r²SCAN run on β-Si3N4, Cr incorporated on the Si sublattice, neutral, 2 unpaired electrons finished: distance from Cr to N (the nearest N) = 1.80 Å, stretching force constant between Cr and N (the nearest N) = 18.3 eV/Å², distance from Cr to N (the 2nd to 4th nearest N) = 1.84 Å, stretching force constant between Cr and N (the 2nd to 4th nearest N) = 14.7 eV/Å²
HSE06 run on AlN, Cr incorporated on the Al sublattice, charge +1, 2 unpaired electrons finished: distance from Cr to N (the 3 nearest N) = 1.86 Å, stretching force constant between Cr and N (the 3 nearest N) = 11.6 eV/Å², distance from Cr to N (the 4th nearest N) = 1.88 Å, stretching force constant between Cr and N (the 4th nearest N) = 9.9 eV/Å²